Formula & Space group & Method & Density [g/cm^3] & E_hull (compound itself excluded from the hull) [meV/atom] & Cohesion energy [eV per atom] \\
\hline
CuBeGe3As5 & P1 & r2SCAN & 5.25 & 10 & 3.49 \\